DFT results

At the r2SCAN level, a Co dopant on a Cr site (Co(Cr)) in MgMnCr4Se8 (I-4m2) (sublattice concentration 1/8) shows a total spin moment m_s of the cell of 31 Bohr magnetons and a largest atomic spin magnetic moment of 4.361 Bohr magnetons. At the HISS level, a neutral missing Nb atom (V(Nb)) (next to 8 Nb) in Ta7Nb9 (Pm-3m) (32-atom supercell) shows a mean density of states in a window of roughly ±0.4 eV centred on E_F of 0.945 states/eV per atom. At the PBEsol level, a Ta dopant on a Pu site (Ta(Pu)) in PuOsB2 (Pnma) (sublattice concentration 1/8) shows a cell length a of 5.643 Å, a b of 5.296 Å, a lattice constant c of 6.351 Å, an average distance from the dopant site to its 13 nearest neighbors of 2.760 Å and a relative change in volume per atom of -1.331 %. According to optB88-vdW, a neutral missing Zr atom (V(Zr)) (site 1 of 5) in Hf2Zr5C3N4 (Cm) (42-atom cell, μ_i = μ_i(pure element)) (remark: doubtful: it includes the strain energy of another functional's geometry) has an E_f of 7.79 eV. At the PBEsol level, a neutral Ge vacancy (site 2 of 5) in Ge15Si (Fmm2) (32-atom cell, Ge-rich) (remark: doubtful) shows an E_f of 2.26 eV. According to r2SCAN, Zr4Ta2Si5 (C2/m) has an elastic-constant Debye temperature T_D of 333.6 K. At the LDA level, In4AlN5 (I-4m2) (remark: doubtful: the gap is so narrow that the bands may be crossed or inverted) shows a theoretical smallest valence-to-conduction band gap at the same k-point of 0.135 eV. According to HSE12, the Li3AlGa2O6(0 1 0) surface (Cm) (film thickness 9.2 Å) (remark: doubtful: it includes the strain energy of another functional's geometry) has a surface formation energy of 0.79 J m⁻². At the HSE06 level, a P dopant on a S site (P(S)) (site 1 of 4) in Bi3InS6 (Cmc2_1) (sublattice concentration 1/24) (remark: doubtful: it includes the strain energy of another functional's geometry) shows a substitution energy E_sub of 1.83 eV. At the PBEsol level, SrMnPdAs2 (I-4m2) shows a mean density of states in a window of roughly ±0.2 eV centred on E_F of 0.547 states/eV per atom, a degree of spin polarisation around E_F of 12.30 %, a modulus of rigidity (Hill average) of 28.48 GPa, a VRH-averaged elastic modulus E of 74.65 GPa, an elastic constant C11 of 134.5 GPa and an elastic constant C12 of 38.40 GPa. At the mBEEF level, a Cl dopant on a Se site (Cl(Se)) in CuGa2AsSe2 (I-4m2) (sublattice concentration 1/10) shows a theoretical E_gap (HOMO-LUMO) of 0.000 eV. At the GW (G₀W₀@PBE) level, ScIn2GaO6 (R3) shows a theoretical bandgap of 3.76 eV. At the r2SCAN level, Zr3TiO8 (Cmmm) shows a ΔH_f of -3.57 eV/atom. At the PBEsol level, the La3Au2Si4(0 0 1) surface (C2/m) (film thickness 8.3 Å) shows a theoretical bandgap of 0.00 eV. At the vdW-DF3-opt2 level, Ge7SSe5Te (Cm) shows a theoretical largest energy gap near the Fermi level of 0.289 eV and a theoretical E_gap (HOMO-LUMO) of 0.289 eV. At the r2SCAN level, a (100) thin film of FeCo4Ge (film thickness ~15 Å, plane indexed on the ordered lattice, Ni replacing the outermost Co atoms) shows a WF of 4.38 eV.